Computed values

With HSE06 on r2SCAN geometries, we obtain for Si (Fd-3m) doped with 1.56 at.% substitutional In (7.7×10²⁰ cm⁻³) (periodic array of neutral dopants, at the undoped r2SCAN lattice, no spin-orbit coupling) (remark: not checked against measurements) a no. of itinerant holes per dopant atom of 1 and a calculated undoped host band gap of 1.142 eV.

Calculations on InAs (F-43m) with Cd on 3.12% of the In sites (5.6×10²⁰ cm⁻³) (periodic array of neutral dopants, at the undoped r2SCAN+rVV10 lattice, no spin-orbit coupling) with LAK on r2SCAN geometries (remark: not checked against measurements) yield a no. of itinerant holes per dopant atom of 1.

With DFT-r2SCAN, we obtain for Si3Ge (P-4m2) with a substitutional Al concentration of 1.9×10²⁰/cm³ (1.56% of Ge lattice sites) (ordered alloy, periodic array of neutral dopants, at the undoped r2SCAN lattice, no spin-orbit coupling) (remark: not checked against measurements) a no. of itinerant holes per dopant atom of 1.

With LAK on r2SCAN+rVV10 geometries, we obtain for 2H-MoSe2 (P63/mmc) with Nb on 4.17% of the Mo sites (6.7×10²⁰ cm⁻³) (bulk layered crystal, periodic array of neutral dopants, at the undoped r2SCAN+rVV10 lattice, no spin-orbit coupling) (remark: not checked against measurements) a no. of itinerant holes per dopant atom of 1.